Formula	Space group	Case	Theory	Remark	Result
step in which adsorbed IrF6 and adsorbed H react to give adsorbed IrF5 and adsorbed HF on Ir(111)	-	-	harmonic transition-state theory on optB88-vdW//rev-vdW-DF2	the same calculation in rev-vdW-DF2 missed its lab check on barriers; the saddle is only one stage's, and another may be higher; DFT didn't follow the whole path	log10(k_f/s⁻¹) at 200 °C, per site at unit coverages 3.1; log10(k_f/s⁻¹) at 300 °C, per site at unit coverages 4.7; log10(k_f/s⁻¹) at 400 °C, per site at unit coverages 5.9; lg(k_rev/s⁻¹) at 300 °C, site-normalised, unit coverages -1.8
polar orthorhombic (Pca21) Hf0.5Zr0.5O2 with Ce on 9.38% of the cation sites	-	stress-free, one quasi-random Zr15Hf14Ce3O64 cell, uniform polarization reversal with the polar and spacer layers swapping roles	HSE06 on r²SCAN+rVV10 geometries	not checked against measurements; may be too low, as this method's own top may lie elsewhere; another path to the same state is lower	activation barrier for ferroelectric switching 37.6 meV per formula unit
amorphous InGaZnO4 of low density (5.53 g/cm³)	-	Zn atom (bonded to 4 O and 1 H; to 4 O without the defect; 2.19 Å from the defect) at interstitial H (charge -1; as H on metal; nearest metals Zn at 1.7 Å, Ga at 1.8 Å, Zn at 2.2 Å, Ga at 2.9 Å and Ga at 3.1 Å)	LAK on r²SCAN geometries	such values missed their lab check; a learned potential made the glass; usually not the lowest form at this charge	⁶⁷Zn C_Q 9.3 MHz
amorphous HfO2 on amorphous InGa3Zn2O8	-	O atom (bonded to 1 N at 1.49 Å, 1 Ga at 1.91 Å and 1 Zn at 2.19 Å; bonded to the added N; 6.0 Å into the amorphous InGa3Zn2O8 from the interface) at an O vacancy with added N (charge +1; 6.7 Å into the amorphous InGa3Zn2O8 from the interface) in a stack	HSE06	one small model of the interface; includes a wider rearrangement of the stack	IAO atomic charge of oxygen in the electronic ground state -0.55 e
electron-impact cracking of Ru(CO)3(OH2) gas to Ru(CO)3⁺ + H2O + 2e⁻	-	-	PBE0-D3(BJ)//ωB97X-D3(BJ)	not checked against measurements	thermodynamic threshold energy at 0 K 8.40 eV
Si(111), with one H on each top Si atom	-	etch step (*Si)GeCl3 + H(g) → *Si• + GeHCl3(g) (H• breaking the last Ge-Si back bond, from the Ge side), 1.15 nm² cell	HSE06-D3(BJ)//r²SCAN+rVV10 with a CCSD(T) cluster correction	this method missed its lab check on barriers; its electronic state is in doubt; semilocal DFT tends to lower or remove radicals' barriers; the saddle covers only a later part of the step	E_a,overall (largest rise from any state to a later one, incl. desorption) 0.41 eV
β-gallium oxide	-	Cr-for-Ga substitution, charge 0, spin 3/2, on the Ga site with 6 O at a mean 2.00 Å, about Cs symmetry, nucleus: Ga with 4 O at 1.83 to 1.87 Å, 3.34 Å from the atom with the most spin, mean of 2 alike	PBEsol on HSE06 geometries	-	nuclear quadrupole coupling constant (NQCC) of gallium-69 15.3 MHz; atomic spin population (Voronoi partitioning) 0.004 electrons
O vacancy with added S near the amorphous Al2O3/amorphous InGaZn4O7 interface	-	in the amorphous Al2O3, 0.2 Å away from interface 1	HISS	one site in one model; a metastable level in HSE06; the same calculation in HSE06 missed its lab check	thermodynamic transition level ε(+1/0) relative to the valence band maximum of amorphous InGaZn4O7 1.10 eV
amorphous SiO2 with 4.1 OH per nm²	-	reaction OH* + BuNH2 → C4H10N* + H2O (BuNH2 = butylamine), 1.45 nm² cell, gas at 10 Pa	transition-state theory on rev-vdW-DF2//r²SCAN+rVV10	this method missed its lab check on sticking probabilities; a lower path may exist; one patch of a glass that a learned potential made; the slab has a lower form	Arrhenius activation energy referenced to the adsorbed state at 250 °C 1.60 eV; log10 k_fwd (k_fwd in s⁻¹, adsorbed reactant) at 250 °C -3.0; log10 of the backward rate constant (s⁻¹) at 250 °C 9.7; log10 of the probability of reaction per gas-surface collision at 250 °C -9.4
O2 adsorbed on Ni/Si-terminated NiSi(010) (axes b < a < c)	-	-	r²SCAN+rVV10//rev-vdW-DF2	the same calculation in rev-vdW-DF2 missed its lab check; some starts fell apart, so it may be short-lived	E_ads (negative if bound) -3.41 eV; energy of formation from H2O(g) and H2(g) 1.56 eV
heavily doped InGaZnO4 (R3m) in which 1.4×10²¹ tin atoms per cm³ replace 11.1% of the indium atoms	-	gallium and zinc occupying different crystal layers, neutral dopant superlattice, r2SCAN cell parameters of the undoped host, SOC excluded	LAK on r²SCAN geometries	the same calculation in HSE06 missed its lab check	BM shift (undoped host, RBA, same electron density n) 1.323 eV; electron optical mass (pristine host, rigid-band model, same carrier concentration) 0.466 m_0; bare plasma energy for the same number of electrons in the rigid bands of the undoped host 2.01 eV
amorphous In-Ga oxide (In:Ga = 1:1)	-	O atom (bonded to 3 In and 1 Ga at 1.88 to 2.56 Å), defect-free, quenched sample 1	r2SCAN	such values missed their lab check; a learned potential made the glass	C_Q(¹⁷O) 4.01 MHz; quadrupolar asymmetry 0.35
the reaction Mo(EtCp)* + O* → Mo(cyclo[C(CH2CH2)CHCHCHCH])* + OH* on Mo(110)	-	-	r²SCAN+rVV10//rev-vdW-DF2	the same calculation in rev-vdW-DF2 missed its lab check	activation energy relative to the separately adsorbed reactants 1.94 eV
Cu(111) (clean surface)	-	ordered monolayer of the thiol C8H18S (R-SH → RS* + ½ H2, R = octyl), molecules packed at 3.64 per nm², 1 to a cell	rev-vdW-DF2	without the metal adatoms that real thiolates bind	total number of gauche linkages in the tails 0 per cell; average number of molecule–surface bonds 3 per molecule; average S–Cu bond length (molecule–surface) 2.48 angstrom
TiI4* + AlCl3* ⟶ AlCl3I* + TiI3* step at the Al-terminated γ-TiAl (110) slab	-	-	optB88-vdW//rev-vdW-DF2	the same calculation in rev-vdW-DF2 missed its lab check; an adsorbed state has a lower form, perhaps behind a barrier; DFT didn't follow the whole path	activation energy relative to the separately adsorbed reactants 0.12 eV
gas-phase OH elimination from Sc(OH)3⁻ yielding Sc(OH)2⁻	-	-	ωB97M-V//ωB97X-D3(BJ)	not checked against measurements	energy change on dissociation at 0 K 4.92 eV
bare Ru(0001)	-	(cyclopentadienyl)tris(dimethylamido)hafnium adsorbed on a full inhibitor layer of acetic acid (bound by AcOH → C2H3O2* + ½ H2; 7.6 per nm²), less one molecule per cell,, 1.57 nm² cell	rev-vdW-DF2//r²SCAN+rVV10	not checked against measurements	molecular adsorption energy (negative if bound) -0.54 eV
gas-phase dissociation SiPhCl2 → SiCl2 + Ph	-	-	B2GP-PLYP-D3(BJ)//ωB97X-D3(BJ)	not checked against measurements	BDE at 0 K 2.58 eV
4H-silicon carbide	No. 186	Si antisite on the C site, C_k site, net magnetic moment 1 μB when the charge is +1 and 0 μB when it is 0	DD-r²SCAN	such values missed their lab check	PL FWHM (0 K, electron capture, initial charge +1) 0.42 eV
bond-breaking step that turns adsorbed CoH(PF3)3 into adsorbed Co(PF3)3 plus hydrogen adatom on Al/Co-terminated CoAl(110)	-	-	harmonic transition-state theory on r²SCAN+rVV10//rev-vdW-DF2	the same calculation in rev-vdW-DF2 missed its lab check on barriers; the program warned about an electronic state; the slab's lower magnetic state isn't used; a reactant or product has no intact minimum	lg(k_rev/s⁻¹) at 300 °C, site-normalised, unit coverages 8.1
monoclinic (P21/c) HfO2 with Se on 6.25% of the anion sites	-	Hf32O60Se4 supercell, zero stress	PBEsol	not checked against measurements	pseudocubic short-axis length 5.229 angstrom; intermediate pseudocubic lattice constant 5.246 angstrom; longest pseudocubic lattice parameter 5.287 angstrom
substitutional C at the Se site in a freestanding 2H-WSe2 monolayer under a compressive biaxial strain of 2%	-	-	r²SCAN+rVV10	such values missed their lab check	(-/0) acceptor level above the valence band 1.01 eV; (-/0) acceptor level below the conduction band 0.75 eV; (0/-1) charge transition level relative to the vacuum level -4.25 eV; (2-/-) double acceptor level above the valence band 2.18 eV; (2-/-) double acceptor level below the conduction band -0.42 eV; (-1/-2) charge transition level relative to the vacuum level -3.08 eV
polar orthorhombic (Pca21) Hf0.5Zr0.5O2 with Mg on 6.25% of the cation sites and compensating vacancies on 3.12% of the O sites	-	single-domain (001) epitaxial film at -2% in-plane biaxial strain, single Hf15Zr15Mg2O62 SQS, 1 ∥ long axis, 3 ∥ polarization defined relative to the fluorite phase	r²SCAN+rVV10	not checked against measurements	stiffness coefficient C44 74 GPa; stiffness coefficient C55 84 GPa; stiffness coefficient C66 115 GPa
H-adsorbed diamond(100) (θ = 2.0 H/nm², clean starting surface: 2×1, symmetric dimers)	-	reaction H(g) → H(surface), 1.01 nm² slab cell	RPBE//r²SCAN+rVV10	r2SCAN+rVV10 missed its lab check on metals; r2SCAN+rVV10's magnetism here may be an artefact	ΔE_r averaged over coverage from 0 to this value -4.17 eV
TiN(111) having a complete layer of O at the next N positions with H on one O in three, as against amorphous SiO2 with 4.1 OH/nm²	-	initial uptake of Hf(NO3)4 with no inhibitor, at 10 Pa precursor	transition-state theory on r²SCAN+rVV10 (no better than guessing on published processes)	this method missed its lab check on sticking probabilities; first steps on ideal surfaces, not a film's selectivity; one patch of a glass that a learned potential made; the slab has a lower form; this approach missed its lab check on selectivity; uptake on oxidised TiN is rough	decimal log of the ratio of uptake rates on oxidized TiN and on SiO2 at 350 °C 1.3
SrIn	No. 43	r²SCAN geometry, c < a < b setting	r²SCAN + spin-orbit coupling	its Fermi surface is small, so slight doping could change this greatly	Fermi velocity averaged over the Fermi surface 2.69 ×10⁵ m/s
non-crystalline In–Ga–Zn oxide with [In]:[Ga]:[Zn] = 2:1:1	-	In atom (bonded to 4 O; to 5 O without the defect; 2.61 Å from the defect) at interstitial H (charge +1; as a hydroxyl; nearest metals Zn at 2.5 Å, In at 2.5 Å, In at 2.6 Å, Ga at 2.7 Å and In at 3.1 Å)	r2SCAN	not checked against measurements; a learned potential made the glass; without the cell's charged background, about 0.2 eV higher per unit of positive charge; with the core hole its sign may differ	initial-state ΔBE(In 1s) vs. the In mean in the defect-free film 0.43 eV; In 1s binding energy shift in the initial-state approximation, relative to the same atom without the defect 0.22 eV
gas-phase ion-pair formation e⁻ + Si(NMe2)(OMe)2 → Si(OMe)2⁺ + NMe2⁻ + e⁻	-	-	ωB97M-V//ωB97X-D3(BJ)	not checked against measurements	thermodynamic threshold energy at 0 K 9.90 eV
the aqueous oxidation of the Si-B bond of SiH2(OH)-BH3⁻ (a cluster model of boron-doped silicon) by HO2⁻	-	3 further explicit waters, etchant at 1 mol/L, one-step oxidation	DLPNO-CCSD(T)/CBS//B3LYP-D4 plus ωB97M-V/SMD solvation	this method missed its lab check; continuum solvation is poor at so high a charge	activation free energy at 25 °C (largest rise from the reactants or any earlier minimum) 76.1 kJ mol⁻¹; base-10 logarithm of the per-bond Eyring rate in s⁻¹ at 25 °C and an etchant concentration of 1 mol L⁻¹ -0.5
a-HfO2 (6.7 OH/nm²)	-	reaction O-H* + RuCp2 → O-Ru(C5H5)* + CpH (RuCp2 = bis(cyclopentadienyl)ruthenium), in-plane cell area 1.19 nm²	optB88-vdW//r²SCAN+rVV10	r2SCAN+rVV10 missed its lab check on barriers; one patch of a glass that a learned potential made	barrier height measured from the adsorbed state 1.97 eV; E_TS relative to the separated reactants 0.84 eV
exchange reaction MoO2Cl2(g) + SiH2Cl2(g) → MoH(O)2Cl(g) + SiHCl3(g)	-	-	PW6B95-D3(BJ)//ωB97X-D3(BJ)	not checked against measurements	enthalpy barrier at 298 K with respect to the free reactants on the singlet potential energy surface 95.2 kJ mol⁻¹
S substituting for Ti at the coincidence interface of C54 TiSi2(001) with Si-terminated 3C-SiC(111)	-	a single solute atom per 0.59 nm², 3:7 in-plane cell ratio, misoriented by 10.7°, SiC strained 1.6%/1%, shortest axis taken as a and longest as c	RPBE	not checked against measurements; an idealized interface, with no sites tried inside the SiC; the solute relaxes over 1 Å off that site	E_seg at the most stable segregation site, relative to a substitutional site in bulk TiSi2 (negative if bound) -2.57 eV